When the (001) surface of W2GeSi3 (P21/m) (7.9 Å film) is calculated with hybrid DFT (HSE06), the electron work function is 4.84 eV.
We ran DFT (r2SCAN) on a (10-11) film of SiO2 (about 14 Å thick, with S for the outermost O) and found that its E_vac − E_CBM is 5.08 eV.
When Nb6Co5Rh (C2/m) is calculated with MACE-MPA-0 (machine-learned potential) (remark: doubtful: the cell and its end members may not have kept one structure), the alloy formation enthalpy from the P2/m parent compounds NbRh and NbCo is 8.868 meV per atom.
We ran DFT (r2SCAN) on the (110) PbCa surface (No. 123) (12.6 Å slab) and found that its surface formation energy is 0.53 J/m2.